r2SCAN meta-GGA predicts that NbNi₂ [Immm] has a ΔE_f of -0.22 eV atom⁻¹.

OFR2 gives Pt₂Pd₂Ni₂AlGa [Pmmm] (periodic 2/2 multilayer) (remark: doubtful: it includes the strain energy of another functional's geometry) a ΔE_f of -0.51 eV atom⁻¹.

BLYP gives RhIn2 [Fm-3m] (remark: doubtful: it includes the strain energy of another functional's geometry) a ΔE_f of -0.21 eV atom⁻¹.

HSE06 hybrid DFT gives Pd₂AgAl [P4/mmm] a ΔE_f of -0.75 eV atom⁻¹.

mBEEF gives TiNi4 [R-3m] (remark: doubtful: it includes the strain energy of another functional's geometry) a ΔE_f of 0.03 eV atom⁻¹.

TM predicts that VMnCr [Cmmm] (periodic 1/1 multilayer) (remark: doubtful: it includes the strain energy of another functional's geometry) has a ΔE_f of -0.11 eV atom⁻¹.

rMS-RPBEl predicts that HfSnPb [C2/m] (periodic 2/2 multilayer) (remark: doubtful: it includes the strain energy of another functional's geometry) has a ΔE_f of -0.10 eV atom⁻¹.

DFT (PBEsol) gives Ba₂Ag₂BiSb [P-3m1] (periodic 2/2 multilayer) a ΔE_f of -0.73 eV atom⁻¹.

rev-vdW-DF2 gives Ag₈InSbBi₂ [P-4m2] (periodic 1/1 multilayer) (remark: doubtful: it includes the strain energy of another functional's geometry) a ΔE_f of 0.05 eV atom⁻¹.

rSCAN gives 3R-niobium(IV) selenide [R3m] (remark: doubtful: it includes the strain energy of another functional's geometry) a ΔE_f of -0.99 eV atom⁻¹.

DFT (PBEsol) gives WIrCo₂ [Amm2] a ΔE_f of -0.19 eV atom⁻¹.

SevenNet-l3i5 (machine-learned potential) gives Fe₂CuCo₂NiCdGa [Pmm2] (periodic 1/1 multilayer) a ΔE_f of -0.01 eV atom⁻¹.

RPA@r2SCAN predicts that TaRh [Pmma] has a ΔE_f of -0.46 eV atom⁻¹.

DFT-LDA predicts that Sc₃Cu₂ [P-3m1] (remark: doubtful: it includes the strain energy of another functional's geometry) has a ΔE_f of -0.07 eV atom⁻¹.

DFT (PBEsol) predicts that KAgBr2 [Pmmn] (2 + 2 superlattice) has a ΔE_f of -1.08 eV atom⁻¹.

r2SCAN meta-GGA gives Ga2TeSSe [Cc] a ΔE_f of -0.62 eV atom⁻¹.

MACE-MPA-0 (machine-learned potential) gives BaPtGaGe₂ [I4mm] a ΔE_f of -0.66 eV atom⁻¹.

DFT (PBEsol) predicts that Ru₂CuAl₃ [Cmmm] has a ΔE_f of -0.60 eV atom⁻¹.

SG4 gives HfZrZnN [Amm2] (periodic 1/1 multilayer) (remark: doubtful: it includes the strain energy of another functional's geometry) a ΔE_f of -1.11 eV atom⁻¹.

RPA@r2SCAN predicts that SrCaAg₂As₂ [P-3m1] has a ΔE_f of -0.85 eV atom⁻¹.

SCAN+rVV10 gives delafossite silver aluminium oxide [R-3m] (remark: doubtful: it includes the strain energy of another functional's geometry) a ΔE_f of -2.30 eV atom⁻¹.

BLYP predicts that NbPt₃ [I4/mmm] (remark: doubtful: it includes the strain energy of another functional's geometry) has a ΔE_f of -0.58 eV atom⁻¹.

DFT-LDA predicts that Ta₄ReWMn₂ [Pmm2] (remark: doubtful: it includes the strain energy of another functional's geometry) has a ΔE_f of -0.20 eV atom⁻¹.

TM predicts that BaZrAs2 [P63/mmc] has a ΔE_f of -1.17 eV atom⁻¹.

DFT (PBEsol) gives Zr3Sn [P63/mmc] a ΔE_f of -0.42 eV atom⁻¹.

PET-MAD-S 1.6 (machine-learned potential) predicts that Na₂Sr₂ZnHgBi₂ [P-4m2] (periodic 3/3 multilayer) has a ΔE_f of -0.58 eV atom⁻¹.

r2SCAN meta-GGA predicts that Ni2Au [P-3m1] (remark: doubtful: it includes the strain energy of another functional's geometry) has a ΔE_f of 0.23 eV atom⁻¹.

MACE-MPA-0 (machine-learned potential) gives AlInSe₂ [P4/mmm] (periodic 1/1 multilayer) a ΔE_f of -0.39 eV atom⁻¹.

AM05 predicts that scheelite-type calcium molybdenum oxide (remark: doubtful: it includes the strain energy of another functional's geometry) has a ΔE_f of -2.51 eV atom⁻¹. Experiment gives CaMoO4 (I41/a) a formation enthalpy of -369.5 kcal/mol (298 K).

DFT-LDA predicts that BaSrMg2P2H2 [P3m1] (1 + 1 superlattice) (remark: doubtful: it includes the strain energy of another functional's geometry) has a ΔE_f of -0.94 eV atom⁻¹.

OFR2 gives VMoWSi₃C₆ [P3m1] (periodic 1/1 multilayer) (remark: doubtful: it includes the strain energy of another functional's geometry) a ΔE_f of 0.13 eV atom⁻¹.

DFT (PBEsol) predicts that MgHgS₂ [I-42d] has a ΔE_f of -0.79 eV atom⁻¹.